Calculated properties

one N atom on a free-standing h-BN sheet, one layer thick, with a 21.8° tilt boundary of pentagonal and heptagonal rings containing B–B bonds, at the top of the barrier to passing through, sides of the relaxed defect inequivalent, one called upper by HSE06-D3(BJ) on r2SCAN+rVV10 geometries (remark: bonds of the sheet break open; the gap may be that of the cell's other boundary; changing places with one of the sheet's atoms may be far easier) -> calculated gap between the filled and empty levels at Γ (in a periodic sheet of 96 atoms) 2.68 eV
one CO molecule on free-standing monolayer h-BN with a 16-atom hole (four rings, fused as in pyrene) whose 10 rim atoms each carry one H, the relaxed defect's two sides differ, and one is called the upper, in its physisorption well on the upper side by HSE06-D3(BJ) on r2SCAN+rVV10 geometries -> calculated gap between the filled and empty levels at Γ (in a periodic sheet of 122 atoms) 4.77 eV
one H2 molecule on free-standing monolayer 1H-MoS2 with a vacancy of one Mo and three of its S neighbours (cut from the upper face), in its physisorption potential well on the upper side by HSE06-D3(BJ) on r2SCAN+rVV10 geometries (remark: the defect has reconstructed, with an atom moved to another site) -> calculated gap between the filled and empty levels at Γ (in a periodic sheet of 77 atoms) 1.44 eV